Calculated properties

isolated neutral V–Rh diatomic system, lowest-energy electronic solution found, vs. two non-interacting atoms by scalar-relativistic ωB97M-V (remark: not checked against measurements) -> energy relative to the separated atoms at R = 0.25 Å 10580.2 eV, energy relative to the separated atoms at R = 0.3 Å 6938.6 eV, energy relative to the separated atoms at R = 0.35 Å 4643.5 eV, energy relative to the separated atoms at R = 0.4 Å 3241.6 eV, energy relative to the separated atoms at R = 0.45 Å 2329.5 eV, energy relative to the separated atoms at R = 0.5 Å 1713.6 eV
O interstitial in an amorphous In-Zn mixed oxide (In:Zn = 1:3 by moles of metal), at a site where it rests at charge 0 as a peroxide ion, with O bonded to Zn at 2.07 Å, In at 2.28 Å, In at 2.41 Å, and O bonded to Zn at 2.05 Å, Zn at 2.10 Å, In at 2.22 Å, Fermi level at the conduction band minimum, against ½O2 by HSE06 (relaxed in HSE06) (remark: a learned potential made the glass; not checked against measurements, and a related check on crystals missed; one site in one model; includes a lasting rearrangement of the glass) -> defect formation energy E^f[X^q] for q = 0 0.80 eV
isolated neutral V–Sr diatomic system, lowest state identified, atoms colliding head-on, vs. initial relative kinetic energy by scalar-relativistic CCSD(T) (remark: not checked against measurements) -> closest-approach distance at 100 eV 1.052 angstrom, closest-approach distance at 300 eV 0.811 angstrom, closest-approach distance at 1000 eV 0.571 angstrom, closest-approach distance at 3000 eV 0.3925 angstrom
a-HfO$_{2}$/a-In$_{3}$GaZn$_{2}$O$_{8}$ stack, Zn atom (bonded to 4 O at 1.91 to 2.05 Å; 2.4 Å into the amorphous In3GaZn2O8 from the interface) in a stack by HSE06 ΔSCF (remark: atoms' shifts narrowly missed their lab check; one small model of the interface) -> ΔBE(Zn 2p) vs. the amorphous In$_{3}$GaZn$_{2}$O$_{8}$ interior mean -0.40 eV
β-Si$_{3}$N$_{4}$(0001) with surface group densities of 6.0 nm⁻² (OH) and 6.0 nm⁻² (NH), reaction O-H* + Mo(C6H6)2 → O-Mo(C6H6)(C6H6·H)*, slab cell with a surface area of 1.50 nm² by r2SCAN+rVV10 (remark: this method missed its lab check on barriers; a lower path may exist; a structure isn't fully relaxed; the slab has a lower form) -> TS energy relative to separated reactants 0.87 eV
clean Si(100)-p(2×2) surface with asymmetric dimers, O atom (bonded to C) of intact adsorbed CO, surface coverage 0.85 nm⁻² by r2SCAN on r2SCAN+rVV10 geometries -> atoms-in-molecules (AIM) charge on O in the ground state -1.07 e
gas-phase DEA pathway of InF(NH$_{2}$)$_{2}$ with InF(NH$_{2}$)⁻ as the ionic fragment and NH$_{2}$ as the neutral fragment by r2SCAN-D4//ωB97X-D3(BJ) (remark: not checked against measurements) -> reaction threshold energy from thermochemistry at 0 K 0.43 eV
bare, unpassivated amorphous InGaZnO$_{4}$, N atom (in C10H30N5Ta; bonded to 2 C and Ta, and to Ga of the surface; one of 2 alike) of reacted Ta(NMe2)5 (split into C8H24N4Ta (on Ga and O) and C2H6N (on Ga)), surface coverage 0.86 nm⁻² by r2SCAN ΔSCF on r2SCAN+rVV10 geometries (remark: not checked against measurements; one small patch, and a learned potential made the glass; other products may be lower) -> core-level N 1s binding-energy shift (relative to N bonded to 2 C and Ta in gaseous Ta(NMe2)5, the mean over its unlike such atoms) 1.37 eV, initial-state part of the N 1s shift (relative to N bonded to 2 C and Ta in gaseous Ta(NMe2)5, the mean over its unlike such atoms) 2.31 eV, final-state (screening) part of the N 1s shift (relative to N bonded to 2 C and Ta in gaseous Ta(NMe2)5, the mean over its unlike such atoms) -0.94 eV
atomic N adsorbed on fluorinated monoclinic HfO2(001), with 7.6 bridging F per nm², coverage 0.95 per nm² by r2SCAN+rVV10 (remark: one of several forms of this termination; the surface is metastable, as it has a lower form; a bond of the surface opens) -> surface deformation energy 4.29 eV, E$_{int}$ between the deformed adsorbate and surface -5.84 eV, dispersion component of the adsorption energy from the nonlocal correlation functional -0.10 eV, zero-point energy change upon adsorption (ΔZPE) 0.12 eV, top harmonic vibrational wavenumber of the adsorbate 1300 cm⁻¹
a-Si$_{2}$N$_{2}$O with NH$_{2}$, OH and NH surface densities of 1.7, 3.4 and 3.4 nm⁻², reaction N-H* + Ge2H6 → N-GeH2(GeH3)* + H2, in-plane cell area 1.18 nm², pressure of the gas 10 Pa by transition-state theory on rev-vdW-DF2//r2SCAN+rVV10 (remark: this method missed its lab check on sticking probabilities; its edge-sharing tetrahedra may be unusually reactive; one patch of a glass that a learned potential made; the slab has a lower form; with estimated vibrations) -> base-10 logarithm of the per-site net rate in s⁻¹ at 150 °C, assuming no competing reactions -16.5, base-10 logarithm of the per-site net rate in s⁻¹ at 250 °C, assuming no competing reactions -13.5, base-10 logarithm of the per-site net rate in s⁻¹ at 350 °C, assuming no competing reactions -11.4, base-10 logarithm of the per-site net rate in s⁻¹ at 450 °C, assuming no competing reactions -9.9
Si–Ge bond cleavage in SiH(GeH$_{3}$)(SiH$_{3}$)-GeH$_{3}$ (a cluster model of SiGe) by F⁻ in aqueous solution, 3 additional explicit water molecules, 1 M etchant, associative mechanism by r2SCAN-D4/SMD//B3LYP-D4 (remark: this method missed its lab check) -> relative Gibbs energy of the pre-reactive complex (25 °C, separated reactants as zero) 34.2 kJ/mol, G$_{rel}$ of the 1st TS (forming Si–F bond, 25 °C, zero at separated reactants) 56.8 kJ/mol, Gibbs free energy at 25 °C of adduct intermediate Int1 referenced to the infinitely separated reactants 51.2 kJ/mol, second-intermediate free energy referenced to the free reactants (bond broken, entering group bonded to the centre, 25 °C) 78.0 kJ/mol, ΔG‡ of TS3 for Si–O formation with H transfer at 25 °C, measured from the separated reactants 90.9 kJ/mol, G(product complex) − G(separated reactants) at 25 °C -2.1 kJ/mol
bare Pt(111), inhibitor layer of 3-hexyne (bound by hexyne → C6H9* + ½ H2), 1.67 nm² cell by RPBE//r2SCAN+rVV10 (remark: r2SCAN+rVV10 missed its lab check on layers' densities and losses) -> saturation density of molecules, until sites are exhausted or further molecules bind over 2.0 eV more weakly than the first 2.4 molecules per nm²
orthorhombic ordered Hf$_{0.5}$Zr$_{0.5}$O$_{2}$ in Cmmm, orthorhombic, Cr interstitial defect (Cr$_{i}$) by r2SCAN (remark: a lower state may be missing) -> number of unpaired electrons (q = +5) 1, number of unpaired electrons (q = +4) 2, number of unpaired electrons (q = +3) 3, number of unpaired electrons (q = +2) 2, number of unpaired electrons (q = 0) 0.0, local magnetic moment on the Cr atom in charge state +5, within its PAW sphere 1.06 μ_B
butanal adsorbed on amorphous SiO2 with 4.1 OH per nm², molecularly adsorbed at 0.69 per nm² by r2SCAN+rVV10 (remark: one small patch, and a learned potential made the glass; the surface is metastable, as it has a lower form; at best metastable, as a reacted form is lower in r2SCAN+rVV10) -> closest H···O hydrogen-bonding contact, surface O-H as donor 1.80 angstrom, largest C-C bond length change upon adsorption -0.020 angstrom, maximum change in C–O bond length upon adsorption 0.019 angstrom
HfO$_{2}$/SiO$_{2}$:N/Si(001), Si atom (bonded to 4 O at 1.60 to 1.62 Å; 1.6 Å into the amorphous SiO2 from the Si/SiO2 interface at the channel's lower face) in a stack by HSE06 (remark: one small model of the interface) -> net charge on Si from ground-state IAO population analysis 1.83 e
Cl-substituted monolayer MoS$_{2}$ with 5.7 S atoms per nm² replaced, A = 1.40 nm² per surface cell by HSE06//r2SCAN+rVV10 (remark: a rebuilt layer, which a real surface needn't reach) -> energy of the slab's highest occupied electronic state, with the vacuum level at zero -5.55 eV, absolute conduction band edge energy of the slab (vacuum scale) -4.86 eV
gaseous AcOnBu⁻, doublet, in loosely held pieces, anion of: butyl acetate by ωB97X-D3(BJ) (remark: the ion is at best metastable) -> d$_{min}$(C–H) 1.095 angstrom, shortest C-C distance 1.491 Å, d$_{min}$(C–O) 1.257 angstrom
amorphous indium zinc oxide with an atomic In:Zn ratio of 2:1, O atom (bonded to 3 In and 1 Zn; 3.31 Å from the defect) at interstitial H (charge -1; as a hydroxyl; nearest metals Zn at 2.2 Å, In at 2.6 Å, Zn at 2.9 Å, In at 3.1 Å and In at 3.1 Å) by LAK on r2SCAN geometries (remark: such values missed their lab check; a learned potential made the glass; the structure isn't a minimum in HSE06; it may ionize in a larger cell; metals trap two of the electrons, and in HSE06 such forms are almost never as stable as charge +1; includes a lasting rearrangement of the glass) -> C_Q(¹⁷O) 2.79 MHz
uncovered (111) face of copper, O atom (bonded to H and C; donating an H bond to O) of intact adsorbed acetylacetone (enol), surface coverage 1.14 nm⁻² by r2SCAN ΔSCF on r2SCAN+rVV10 geometries (remark: not checked against measurements) -> core-level O 1s binding-energy shift (relative to O bonded to H and C in gaseous Hacac, after adding the adsorbate-free surface's work function) -0.89 eV, initial-state part of the O 1s shift (relative to O bonded to H and C in gaseous Hacac, after adding the adsorbate-free surface's work function) 1.54 eV, final-state (screening) part of the O 1s shift (relative to O bonded to H and C in gaseous Hacac, after adding the adsorbate-free surface's work function) -2.43 eV
a 4-layer stack of BN in Ab Bc Ca Ac stacking, sites lettered from the bottom, anions in capitals by rev-vdW-DF2 (remark: not checked against measurements) -> absolute VBM position (referenced to the vacuum above) -5.759 eV, conduction band minimum relative to the top vacuum level -1.740 eV
amorphous phase of Hf$_{2}$Si$_{2}$O$_{5}$N$_{2}$, reaction Si-O + H2O → Si-OH + H-O of one molecule with one Si-O bond, single typical site: bond length 1.59 Å, Si under attack with 3 O and 1 N neighbors, departing O with 2 Si neighbors and a bond angle of 171° by PBE0-D3(BJ) on r2SCAN+rVV10 geometries (remark: a learned potential made the glass; the highest of 2 saddles; the attacked bond doesn't fully break; a higher saddle may lie on the way) -> calculated E$_{g}$(Γ) at the transition state 4.90 eV
bare W(110) against amorphous Si$_{3}$N$_{4}$ having 4.3 NH$_{2}$ and 4.3 NH sites per nm², initial uptake of MoCl5 after the inhibitor acetic acid (100 Pa; a full layer wherever it stays), p$_{precursor}$ = 10 Pa by transition-state theory on optB88-vdW//r2SCAN+rVV10 (no better than guessing on published processes) (remark: r2SCAN+rVV10 missed its lab check on sticking probabilities; first steps on ideal surfaces, not a film's selectivity; one patch of a glass that a learned potential made; the limits are for a further step that takes 1 s or no time; the slab has a lower form; this approach missed its lab check on selectivity; uptake on Si3N4 is rough; uptake on W(110) may be too low) -> lower bound on the base-10 logarithm of the uptake rate on W(110) relative to Si$_{3}$N$_{4}$ at 250 °C -16.4, upper bound for the uptake rate on W(110) relative to that on Si$_{3}$N$_{4}$, as log10, at 250 °C 2.6
WN in Pm-3m, Cu on N's site by RPBE on r2SCAN geometries (remark: not checked against measurements) -> Cu impurity formation energy, referenced to bulk Cu and N$_{2}$ 2.93 eV
cubic Sc2O3 in Ia-3, Sb on Sc's site, on the 8a site with 6 O neighbours at a mean 2.12 Å by DD-RSH-CAM (remark: a further charge may be stable) -> most positive stable charge 2 e, lowest value of q among the stable charge states 0.00 e
bare (001) face of TiSi$_{2}$ in the C54 structure (Strukturbericht notation), reaction Hf(NMe2)4 → Hf(NMe2)3* + NMe2* (Hf(NMe2)4 = tetrakis(dimethylamido)hafnium) at a full inhibitor layer of bis(dimethylamino)dimethylsilane (bound by SiMe2(NMe2)2 → SiC4H12N* + C2H6N*; 1.3 per nm²), in-plane cell area 1.57 nm², pressure of the gas 10 Pa by transition-state theory on r2SCAN+rVV10 (remark: not checked against measurements; a product has no bond to the surface, and might desorb; the inhibitors move aside, over an unknown barrier; the product can fall back, so it assumes a further step that takes 1 s; the slab has a lower form; with estimated vibrations) -> base-10 logarithm of the per-site net rate in s⁻¹ at 150 °C, assuming no competing reactions -40.3, base-10 logarithm of the per-site net rate in s⁻¹ at 250 °C, assuming no competing reactions -36.2, base-10 logarithm of the per-site net rate in s⁻¹ at 350 °C, assuming no competing reactions -33.4
AlN(11$\bar{2}$0) (clean surface), neutral Ge atom on Al's site, lateral cell size 1.07 nm² by r2SCAN+rVV10 (remark: the reference has a trapped carrier, so it depends on that one's depth; charges from the smooth valence density) -> Bader charge of the Ge atom (in the top atomic layer) 1.47 e, Bader charge of the Ge atom (in the second atomic layer) 2.02 e, Bader charge of the Ge atom (in the third atomic layer) 2.01 e, Bader charge of the Ge atom (in the fourth atomic layer) 2.02 e, Bader charge of the Ge atom (in the fifth atomic layer) 2.02 e
gaseous RuBr3⁺, triplet, cation of: ruthenium tribromide by ωB97M-V//ωB97X-D3(BJ) (remark: a ground state's spin is unsure) -> quintet–triplet electronic energy gap (E$_{Q}$ − E$_{T}$) 0.08 eV
amorphous In-Ga-Zn oxide (In:Ga:Zn = 1:2:1), O atom (bonded to 2 Ga and 1 Zn; 2.89 Å from the defect) at interstitial H (charge +1; as a hydroxyl; nearest metals Ga at 2.4 Å, Ga at 2.4 Å, Zn at 2.4 Å, Ga at 2.7 Å and Zn at 2.8 Å) by HSE06 on r2SCAN geometries (remark: such values missed their lab check; a learned potential made the glass) -> C_Q(¹⁷O) 4.51 MHz
gaseous SiHMe2Cl, name: chlorodimethylsilane by CCSD(T)//ωB97X-D3(BJ) (remark: not checked against measurements; the ion is at best metastable) -> vertical photodetachment energy of the anion 1.75 eV
amorphous Ga-Zn oxide (Ga:Zn = 1:1), O atom (bonded to 1 Ga and 2 Zn; 3.59 Å from the defect) at an O vacancy (charge +2; the missing O was bonded to 2 Ga and 2 Zn; nearest metals Ga at 1.8 Å, Ga at 2.4 Å, Zn at 2.5 Å, Zn at 2.8 Å and Zn at 2.8 Å) by LAK on r2SCAN geometries (remark: such values missed their lab check; a learned potential made the glass; includes a lasting rearrangement of the glass) -> C_Q(¹⁷O) 5.25 MHz
interstitial hydrogen in amorphous indium gallium zinc oxide (In:Ga:Zn = 1:1:2), 162-atom model no. 8 by DD-PBE0 (remark: a learned potential made the glass; not checked against measurements) -> charge transition level ε(+1/-1) below the CBM using the lowest-energy site of each charge state (-1 state restricted to the hydride) -0.32 eV, depth of the thermodynamic transition level ε(+1/-1) below the CBM, using the most stable site for each charge 0.06 eV
cyclo-CCHCH(O)CH$_{2}$CH$_{2}$CH_ads at the Ru(0001) surface by r2SCAN+rVV10//rev-vdW-DF2 (remark: the same calculation in rev-vdW-DF2 missed its lab check) -> energy of formation from H$_{2}$O(g), CH$_{4}$(g) and H$_{2}$(g) 5.52 eV